Calculated properties

With HISS, we obtain for V_O–2H complex near the interface of a-Al2O3 on a-SiO2 (1.2 Å deep in a-Al2O3, measured from interface 1) (remark: one site in one model; a nearby site is lower; a lower state of another sort isn't counted; includes a wider rearrangement of the stack; a lower structure may be missing; not checked against measurements) a binding energy of 2 H relative to free atoms (positive = bound), in charge state +2 before and after of 5.09 eV and an Eb relative to 2 free H atoms (positive if bound), EF at midgap of a-Al2O3 of 5.09 eV.